Simulation summary

## Mg3CdTe4 in P-43m, In on Cd's site, an ordered alloy, with the pure elements as reservoirs
HSE results
remark: not checked against measurements
formation energy with the Fermi level at midgap: 0.42 eV
energetically most favorable charge state, Fermi level halfway between VBM and CBM: 1 e
defect formation energy ΔHD,q (q = +1, EF = EV): -0.95 eV
defect formation energy ΔHD,q (q = 0, EF = EV): 1.25 eV
defect formation energy ΔHD,q (q = -1, EF = EV): 3.52 eV

## rhombohedral Bi2Te3 in R-3m, No. 166, O_i, Δμi = 0 for all elements, relative to the elemental phases
HSE results
remark: a lower state may be missing; not checked against measurements
formation energy with the Fermi level at midgap: -0.17 eV
energetically most favorable charge state, Fermi level halfway between VBM and CBM: 0.00 e
defect formation energy ΔHD,q (q = 0, EF = EV): -0.17 eV
defect formation energy ΔHD,q (q = -2, EF = EV): 0.95 eV

## stibnite Sb2S3 in Pnma, No. 62, Ga_Sb, Wyckoff position 4c, 5-fold coordinated by S, mean distance 2.70 Å, elemental reservoirs
r2SCAN+rVV10 with HSE06 band edges results
remark: not checked against measurements
formation energy with the Fermi level at midgap: -0.47 eV
energetically most favorable charge state, Fermi level halfway between VBM and CBM: 0.00 e

## ordered Mg0.25Zn0.75Se in P-43m, No. 215, C_Mg, ordered structure, atoms exchanged with the bulk elements
r2SCAN with HSE06 band edges results
remark: not checked against measurements
formation energy with the Fermi level at midgap: 7.77 eV
energetically most favorable charge state, Fermi level halfway between VBM and CBM: 1 e